First-principles data

- H-terminated Ge(110) (one H per surface Ge atom), etch step (*Ge)(*GeH)2GeF + H2O(g) → (*Ge)(*GeH)GeF(OH) + *GeH2 (H2O breaking the Ge-Ge chain bond), A_cell = 1.36 nm²: r2SCAN+rVV10 length of the new Ge-O bond in the product 1.80 Å, length of the new Ge-H bond in the product 1.55 Å